Simulation summary

We ran LAK on r²SCAN geometries on an O atom (neighbours Ga at 2.07 Å (which has 5 O), In at 2.16 Å (6 O), In at 2.16 Å (6 O), In at 2.19 Å (4 O); 2.85 Å from the defect) at an O vacancy (charge +1; the missing O was bonded to 1 In and 2 Zn; nearest metals Zn at 1.7 Å, In at 1.9 Å, Zn at 2.3 Å, In at 3.3 Å and Zn at 3.3 Å) in a-InGaZnO4 (cooling rate 270 K/ps) (remark: not checked against measurements; a learned potential made the glass; it may ionize in a larger cell; this form is never the stable one in HSE06) and found that its isotropic ¹⁷O hyperfine coupling is -60.8 MHz, its principal ¹⁷O hyperfine value (smallest in size) is -52.2 MHz, its principal ¹⁷O hyperfine value (middle in size) is -52.6 MHz and its principal ¹⁷O hyperfine value (largest in size) is -77.7 MHz.

We ran r²SCAN ΔSCF on r²SCAN+rVV10 geometries on an O atom (bonded to H and C, and to Mo of the surface) of intact adsorbed MeOH on clean Mo(110) (surface coverage 0.89 nm⁻²) (remark: not checked against measurements; at best metastable, as a reacted form is lower) and found that its core-level O 1s binding-energy shift (relative to O bonded to H and C in gaseous MeOH, after adding the adsorbate-free surface's work function) is -0.96 eV, its initial-state part of the O 1s shift (relative to O bonded to H and C in gaseous MeOH, after adding the adsorbate-free surface's work function) is 2.58 eV and its final-state (screening) part of the O 1s shift (relative to O bonded to H and C in gaseous MeOH, after adding the adsorbate-free surface's work function) is -3.54 eV.